Computed values

Calculations on AcHICl [R3m] (at 600 K) with r2SCAN+rVV10 yield an a-axis κ$_{ph}$ within one 100 nm crystallite of 2.0 W/(m·K), a lattice thermal conductivity along the b axis within a single 100 nm grain of 2.0 W/(m·K) and a lattice contribution to the thermal conductivity along c within one grain of size 100 nm of 0.28 W/(m·K).